monoclinic SbTeS3 (10-3) surface in P21/m by r2SCAN+rVV10 (remark: perhaps lowered by a distortion) => γ_surf 0.16 J m⁻²